Q: What does optB88-vdW give for N_O in BiSeO (I4/mmm) (1 out of 10) (remark: doubtful)?
A: The cell spin magnetic moment is 0.007 μB and the largest local magnetic moment (spin contribution) is 0.001 μB.

Q: What does DFT (PBEsol) give for K_Ca in Bi6Ca4O13 (Pm) (1 out of 8)?
A: The cell spin magnetic moment is 1 μB and the largest local magnetic moment (spin contribution) is 0.191 μB.

Task: estimate the PBEsol+SOC result for Mo substituting for Pt in PtN2 (Pa-3) (1 in 16) (remark: doubtful: the moment doesn't fit the electron count, so bands are partly filled on this k-mesh).
Answer: cell spin magnetic moment 2.387 μB, largest local magnetic moment (spin contribution) 1.892 μB and magnitude of the largest atomic orbital magnetic moment 0.042 μB

Task: estimate the r2SCAN+rVV10 result for C_N (site 2 of 4) in Al2Ga3InN6 (Pmm2) (1 out of 12) (remark: doubtful: the moment doesn't fit the electron count, so bands are partly filled on this k-mesh).
Answer: cell spin magnetic moment 0.871 μB and largest local magnetic moment (spin contribution) 0.219 μB

Task: estimate the r2SCAN+D3(BJ) result for Te_Al in C54 Al2Ru (1 out of 32).
Answer: cell spin magnetic moment 1.013 μB and largest local magnetic moment (spin contribution) 0.187 μB

Task: estimate the DFT-LDA result for a neutral Sb vacancy in Cs2AuSb (Cmcm) (32-atom cell) (remark: doubtful).
Answer: cell spin magnetic moment 0.000 μB and largest local magnetic moment (spin contribution) 0.000 μB

Q: What does DFT (PBEsol) give for Ta_Al in AlAgTe2 (I-42d) (1 out of 8)?
A: The cell spin magnetic moment is 2 μB and the largest local magnetic moment (spin contribution) is 1.137 μB.

Task: estimate the MVS result for Ga_Zn (site 3 of 3) in Zn3PBrI2 (Pm) (1 out of 12).
Answer: cell spin magnetic moment 0.999 μB and largest local magnetic moment (spin contribution) 0.307 μB

Task: estimate the PBEsol+SOC result for Te_Br in Sr2H2BrI (P4mm) (1 out of 4) (remark: doubtful: the moment doesn't fit the electron count, so bands are partly filled on this k-mesh).
Answer: cell spin magnetic moment 0.790 μB, largest local magnetic moment (spin contribution) 0.264 μB and magnitude of the largest atomic orbital magnetic moment 0.030 μB

Task: estimate the DFT (PBEsol) result for a neutral N interstitial in LaZrNO2 (Pnma) (40-atom cell).
Answer: cell spin magnetic moment 1 μB and largest local magnetic moment (spin contribution) 0.203 μB

Task: estimate the DFT-LDA result for Cu_Al in AlAs (1 out of 16) (remark: doubtful: the moment doesn't fit the electron count, so bands are partly filled on this k-mesh).
Answer: cell spin magnetic moment 0.872 μB and largest local magnetic moment (spin contribution) 0.155 μB

Q: What does rVV10 give for H_O in AgNCO (P21/m) (1 out of 8)?
A: The cell spin magnetic moment is 1 μB and the largest local magnetic moment (spin contribution) is 0.119 μB.